First-principles data

According to HSE06 on r2SCAN geometries, an O atom (bonded to 1 In and 3 Ga at 1.88 to 2.46 Å) in a-InGaZnO4 (cooling rate 270 K/ps) (melt-quench model no. 4, without defects) (remark: such values missed their lab check; a learned potential made the glass) has a quadrupole coupling C_Q of ¹⁷O of 3.75 MHz.